First-principles data

At the LAK level, NbAl8 (C2/m) (middle pair) shows a density of states within about 0.4 eV of the Fermi level of 0.383 states/eV per atom.
According to LDA, HfIrRh2 (P4/mmm) has a density of states within about 0.4 eV of the Fermi level of 0.824 states/eV per atom.
At the r²SCAN+SOC level, a neutral vacancy on the vanadium sublattice (v_V) (site 1 of 2) in HfV3C4 (R-3m) (32-atom cell) shows a density of states within about 0.4 eV of the Fermi level of 0.404 states/eV per atom.
According to HSE06, Pt3AuSb8 (R-3) has a density of states within about 0.4 eV of the Fermi level of 0.255 states/eV per atom.